Computed values

Within harmonic transition-state theory on RPBE//rev-vdW-DF2, the reaction TiCpCl3* → Ti(cyclo[CCHCHCHCH])Cl3* + H* on Si-terminated C54-TiSi2(111) precovered with 3.3 (Cp) per nm² (periodic surface cell of 1.82 square nanometres) (remark: a lower path may have been missed; may be too fast, as any rise to the separated fragments isn't counted; the reactant is unbound in this method, so this means little) is found to have a log10 of the forward rate constant in s⁻¹ (200 °C) of -13.8, a log10 of the forward rate constant in s⁻¹ (300 °C) of -9.4 and a log10 of the forward rate constant in s⁻¹ (400 °C) of -6.2.
Within harmonic transition-state theory on rev-vdW-DF2, the reaction SiFI2* → SiI2* + F* on Si/Ti-terminated Ti5Si3(0001) (remark: this method missed its lab check on barriers; the program warned about an electronic state; the saddle has no imaginary mode on a rigid slab; the barrier may be too low, as DFT didn't follow the whole path) is found to have a log10 of the forward rate constant in s⁻¹ (200 °C) of 5.8, a log10 of the forward rate constant in s⁻¹ (300 °C) of 7.0, a log10 of the forward rate constant in s⁻¹ (400 °C) of 7.9 and a log10 of the backward rate constant in s⁻¹ (300 °C, per site at unit coverages) of -3.8.
Within harmonic transition-state theory on rev-vdW-DF2, the reaction CF* → C* + F* on Pt(111) (remark: this method missed its lab check on barriers) is found to have a log10 of the forward rate constant in s⁻¹ (200 °C) of -5.8, a log10 of the forward rate constant in s⁻¹ (300 °C) of -2.5, a log10 of the forward rate constant in s⁻¹ (400 °C) of -0.1 and a log10 of the backward rate constant in s⁻¹ (300 °C, per site at unit coverages) of 6.6.
Within harmonic transition-state theory on optB88-vdW//rev-vdW-DF2, the reaction CH2C* → CHC* + H* on Al-terminated D023-ZrAl3(110) (remark: the same calculation in rev-vdW-DF2 missed its lab check on barriers) is found to have a log10 of the forward rate constant in s⁻¹ (200 °C) of 1.8, a log10 of the forward rate constant in s⁻¹ (300 °C) of 3.8, a log10 of the forward rate constant in s⁻¹ (400 °C) of 5.3 and a log10 of the backward rate constant in s⁻¹ (300 °C, per site at unit coverages) of 7.6.
Within harmonic transition-state theory on optB88-vdW//rev-vdW-DF2, the reaction Ir(acac)* + H* → Ir* + Hacac* on Ir(100) (Hacac: acetylacetone (enol), acac: acetylacetonate) (remark: the same calculation in rev-vdW-DF2 missed its lab check on barriers; the saddle is only one stage's, and another may be higher; DFT didn't follow the whole path) is found to have a log10 of the forward rate constant in s⁻¹ (200 °C, per site at unit coverages) of -2.0, a log10 of the forward rate constant in s⁻¹ (300 °C, per site at unit coverages) of 0.8, a log10 of the forward rate constant in s⁻¹ (400 °C, per site at unit coverages) of 2.8 and a log10 of the backward rate constant in s⁻¹ (300 °C, per site at unit coverages) of 4.0.
the reaction SiCl2I* → SiCl2* + I* on Co/Si-terminated CoSi2(110) was studied in harmonic transition-state theory on rev-vdW-DF2 (remark: this method missed its lab check on barriers), where its log10 of the forward rate constant in s⁻¹ (200 °C) equals 12.1, its log10 of the forward rate constant in s⁻¹ (300 °C) equals 12.2, its log10 of the forward rate constant in s⁻¹ (400 °C) equals 12.2 and its log10 of the backward rate constant in s⁻¹ (300 °C, per site at unit coverages) equals 11.6.
the dissociation of adsorbed CH3OH to adsorbed CH3 and OH on the Ru(0001) surface with CH2CHCHCH2 preadsorbed at a coverage of 2.0 nm⁻² (periodic surface cell of 1.02 square nanometres) was studied in harmonic transition-state theory on r2SCAN+rVV10//rev-vdW-DF2 (remark: the same calculation in rev-vdW-DF2 missed its lab check on clean surfaces' barriers; a structure isn't fully relaxed; a lower path, on which other bonds change too, may exist), where its log10 of the forward rate constant in s⁻¹ (200 °C) equals 3.4, its log10 of the forward rate constant in s⁻¹ (300 °C) equals 5.5, its log10 of the forward rate constant in s⁻¹ (400 °C) equals 7.0, its log10 of the backward rate constant in s⁻¹ (300 °C, per site at unit coverages) equals -4.4 and its log10 of the reaction probability per collision from the gas (300 °C, if the layer doesn't block it) equals -5.1.
the transfer of one hydrogen atom from NH3* to the surface, leaving NH2*, on Mo(110) initially covered with 2.3 EtCp groups/nm² (periodic surface cell of 1.75 square nanometres) was studied in harmonic transition-state theory on rev-vdW-DF2 (remark: this method missed its lab check on clean surfaces' barriers), where its log10 of the forward rate constant in s⁻¹ (200 °C) equals 9.0, its log10 of the forward rate constant in s⁻¹ (300 °C) equals 9.7, its log10 of the forward rate constant in s⁻¹ (400 °C) equals 10.2 and its log10 of the backward rate constant in s⁻¹ (300 °C, per site at unit coverages) equals -1.2.
the reaction MoH2(cyclo[CCHCHCHCH])(Cp)* → MoH2(Cp)* + cyclo[CCHCHCHCH]* on Si-terminated Mo5Si3(110) was studied in harmonic transition-state theory on optB88-vdW//rev-vdW-DF2 (remark: the same calculation in rev-vdW-DF2 missed its lab check on barriers), where its log10 of the forward rate constant in s⁻¹ (200 °C) equals 8.4, its log10 of the forward rate constant in s⁻¹ (300 °C) equals 9.2, its log10 of the forward rate constant in s⁻¹ (400 °C) equals 9.8 and its log10 of the backward rate constant in s⁻¹ (300 °C, per site at unit coverages) equals 1.0.
Within harmonic transition-state theory on optB88-vdW//rev-vdW-DF2, the reaction Ni(iPr-amd)2* → Ni(iPr-amd)* + iPr-amd* on Ni/Si-terminated NiSi(111) precovered with 3.9 CH3 per nm² (1.54 nm² cell, iPr-amd: N,N'-diisopropylacetamidinate) (remark: the same calculation in rev-vdW-DF2 missed its lab check on clean surfaces' barriers; an adsorbed state may be short-lived; the surface itself rearranges; the layer rearranges into a higher form than its reference, and a lower one may exist; a lower path may have been missed; may be too fast, as any rise to the separated fragments isn't counted) is found to have a log10 of the forward rate constant in s⁻¹ (200 °C) of 3.8, a log10 of the forward rate constant in s⁻¹ (300 °C) of 4.5 and a log10 of the forward rate constant in s⁻¹ (400 °C) of 5.0.
the bond scission of adsorbed CH2CH(CH2)O that gives CH2CH(CH)O* and H* on rhodium (100) was studied in harmonic transition-state theory on RPBE//rev-vdW-DF2, where its log10 of the forward rate constant in s⁻¹ (200 °C) equals 6.2, its log10 of the forward rate constant in s⁻¹ (300 °C) equals 7.4, its log10 of the forward rate constant in s⁻¹ (400 °C) equals 8.3 and its log10 of the backward rate constant in s⁻¹ (300 °C, per site at unit coverages) equals 8.0.
the elementary step SiF2I* → SiF2* + I* on the Si-terminated ZrSi2(021) surface, axes c < a < b was studied in harmonic transition-state theory on rev-vdW-DF2 (remark: this method missed its lab check on barriers), where its log10 of the forward rate constant in s⁻¹ (200 °C) equals 10.6, its log10 of the forward rate constant in s⁻¹ (300 °C) equals 11.0, its log10 of the forward rate constant in s⁻¹ (400 °C) equals 11.3 and its log10 of the backward rate constant in s⁻¹ (300 °C, per site at unit coverages) equals 3.3.
Within harmonic transition-state theory on r2SCAN+rVV10//rev-vdW-DF2, the reaction SiHCl3* → SiHCl2* + Cl* on Si-terminated PtSi(011) (axes b < a < c) precovered with 3.8 CH3 per nm² (periodic surface cell of 1.58 square nanometres) (remark: the same calculation in rev-vdW-DF2 missed its lab check on clean surfaces' barriers; the saddle is mainly another motion than the bond's breaking) is found to have a log10 of the forward rate constant in s⁻¹ (200 °C) of 6.7, a log10 of the forward rate constant in s⁻¹ (300 °C) of 7.6, a log10 of the forward rate constant in s⁻¹ (400 °C) of 8.2, a log10 of the backward rate constant in s⁻¹ (300 °C, per site at unit coverages) of -6.4 and a log10 of the reaction probability per collision from the gas (300 °C, if the layer doesn't block it) of -4.2.
Within harmonic transition-state theory on RPBE//rev-vdW-DF2, SiIOC(CH3)(CHC(CH3)(O))(a) → SiOC(CH3)(CHC(CH3)(O))(a) + I(a) over ScSi(010) (Sc/Si-terminated, axes c < a < b) is found to have a log10 of the forward rate constant in s⁻¹ (200 °C) of 12.2, a log10 of the forward rate constant in s⁻¹ (300 °C) of 12.2, a log10 of the forward rate constant in s⁻¹ (400 °C) of 12.2 and a log10 of the backward rate constant in s⁻¹ (300 °C, per site at unit coverages) of 2.7.
the decomposition of MoO2Br2* to MoOBr2* + O* over silicon-terminated tetragonal MoSi2(112) with preadsorbed bromine (6.5 atoms/nm²) (periodic surface cell of 1.24 square nanometres) was studied in harmonic transition-state theory on optB88-vdW//rev-vdW-DF2 (remark: the same calculation in rev-vdW-DF2 missed its lab check on clean surfaces' barriers; the surface itself rearranges; it may split as it lands; the layer has a lower arrangement that the search missed; the saddle has no imaginary mode on a rigid slab; may be too fast, as any rise to the separated fragments isn't counted), where its log10 of the forward rate constant in s⁻¹ (200 °C) equals 0.6, its log10 of the forward rate constant in s⁻¹ (300 °C) equals 2.7 and its log10 of the forward rate constant in s⁻¹ (400 °C) equals 4.2.
Within harmonic transition-state theory on rev-vdW-DF2, the reaction AlH(iPr-amd)* → AlH* + iPr-amd* on Al-terminated Ni2Al3(10-11) (iPr-amd: N,N'-diisopropylacetamidinate) (remark: this method missed its lab check on barriers) is found to have a log10 of the forward rate constant in s⁻¹ (200 °C) of -0.5, a log10 of the forward rate constant in s⁻¹ (300 °C) of 1.9, a log10 of the forward rate constant in s⁻¹ (400 °C) of 3.6 and a log10 of the backward rate constant in s⁻¹ (300 °C, per site at unit coverages) of -0.2.